HSE06 gives SrScAs(100) (P4/nmm) (10.6-Å-thick slab) a work function Φ of 3.08 eV.

r²SCAN gives neutral Ge(As) (next to 3 Ge) in Na₂BeGeAs₂ (P3m1) (54-atom supercell) a mean outward NN displacement Δr around the defect of 0.067 Å and a greatest distance moved by any host atom of 0.088 Å.

LDA predicts that Ta₂NbC₃(001) (Cmcm) (8.9-Å-thick slab) has a density of states N(E) averaged over approximately E_F ± 0.2 eV of 0.356 states/eV per atom.

mBEEF predicts that NbPdSi(101̄0) (P6̄2m) (14.8-Å-thick slab) has a work function Φ of 4.39 eV.

GGA-PBEsol gives MgLa₂Zn (P4/mmm) (remark: without LO-TO splitting) an ω_max(Γ) of 194 cm⁻¹.

PBEsol+D3 predicts that MgCu₃O₄ (Pm3̄m) (remark: doubtful: it includes the strain energy of another functional's geometry) has a ΔH_mix relative to MgO (Fm3̄m) and CuO (Fm3̄m) of -23.23 meV/atom.

rev-vdW-DF2 predicts that InGaP₂(112̄0) (P3m1) (4.0-Å-thick slab) has an electron affinity χ of 3.95 eV.

HISS predicts that a neutral Mg-on-Ir antisite in Mg3La3Ir2Au (P31m) (27-atom cell) has a density of states N(E) averaged over approximately E_F ± 0.4 eV of 0.571 states/eV per atom.

HSE06+D3(BJ) predicts that a sheet of VPt₂S₃Se₃ (Cm) (1L) has a magnetization M of 0.11 Bohr magnetons per atom.

HSEsol predicts that UWN₄ (P4/mmm) has a calculated electronic band gap of 0.00 eV.

HSE06 predicts that neutral Va(Al) (site 4 of 5) in NiAg₄Al₅ (Pm) (40-atom supercell, referenced to the pure elements) (remark: doubtful: it includes the strain energy of another functional's geometry) has a formation energy E_f of 0.58 eV.

GGA-PBEsol gives Hf(Ti) in TiMnCoPt (F4̄3m) (1-in-8 replacement) a ΔE_sub of -0.02 eV.

r²SCAN predicts that neutral Zr(Pt) in Zr₂PtPdCu₂In₂ (P4̄m2) (32-atom supercell) has a mean outward NN displacement Δr around the defect of 0.101 Å and a greatest distance moved by any host atom of 0.154 Å.

r²SCAN gives Rh₅Ni(110) (P4/mmm) (3.8-Å-thick slab) a density of states N(E) averaged over approximately E_F ± 0.2 eV of 2.168 states/eV per atom.

MACE-MPA-0 (machine-learned potential) predicts that the (10-10) surface of YGa3Al2 (P-3m1) (11.7 Å film) has an E_surf of 0.86 J/m^2.

HSE06 gives Ru2SnPb3 (Fmm2) an incompressibility of 113 GPa.

SOGGA gives RbSbF₃Br (P1̄) (remark: doubtful: it includes the strain energy of another functional's geometry) a ΔE_f of -2.21 eV/atom.

HISS gives Mg₆AuBi₂(101̄0) (P6̄2m) (19.8-Å-thick slab) (remark: doubtful: it includes the strain energy of another functional's geometry) an E_surf of 0.47 J/m^2.

optPBE-vdW predicts that a (001) film of MoPt₆Ni₅ (t_film ≈ 11 Å, surface ∥ parent {110}_tet, Fe replacing the outermost Ni) has a density of states N(E) averaged over approximately E_F ± 0.2 eV of 1.067 states/eV per atom, a spin polarisation in the vicinity of the Fermi level of -41.84 % and a maximum atom-resolved spin moment of 2.997 μ_B.

TM gives a neutral Ir vacancy in TiIr2Cu (P4/mmm) (32-atom cell, from the pure elements) (remark: doubtful: it includes the strain energy of another functional's geometry) a formation energy E_f of 2.35 eV.

r²SCAN gives VW(001) (Imma) (17.4-Å-thick slab) a work function Φ of 4.91 eV.

HSE06 gives Cd₂SSe (I2₁2₁2₁) a calculated width of the largest electronic gap close to E_F of 1.731 eV and a calculated gap between the highest occupied and lowest unoccupied levels of 1.731 eV.

HSE06 gives the (110) surface of Pt5Ag (P4/mmm) (7.8 Å film) (remark: doubtful: it includes the strain energy of another functional's geometry) an E_surf of 1.74 J/m^2.

LDA gives a sheet of Sn₃Pt₂S₁₀ (C2/m) (2 ML) a hole effective mass (harmonic mean over directions) of 1.218 m₀.